r²SCAN gives Lu2TeSeH2 (P-6m2) (superlattice period 1 + 1) a static dielectric constant κ of 16.

LAK gives CsK2Br3 (Immm) a calculated band-gap energy of 4.8 eV.

rVV10 gives Zr2S3Te (P3m1) a density of states N(E) averaged over approximately EF ± 0.2 eV of 0.270 states/eV per atom, a G_Hill of 17.24 GPa, an E_Hill of 44.37 GPa, a C11 of 103.0 GPa, a C12 of 25.21 GPa and a C13 of 13.89 GPa.

HSE predicts that Ti2TaAl3 (Cmmm) has a lowest zone-center optical phonon frequency (negative if imaginary) of 191.5 cm⁻¹.

MACE-MPA-0 (machine-learned potential) predicts that Rb3NbO4 (I4/mmm) has an atomic volume of 19 Å^3/atom.

r²SCAN gives Cs4Si2AsP3 (Cm) an atomic volume of 34 Å^3/atom.

GGA-PBEsol predicts that Mg4Zn2S4TeSe (Cm) has an incompressibility of 57 GPa.

LDA gives SiGe8C (R3m) an atomic volume of 20 Å^3/atom.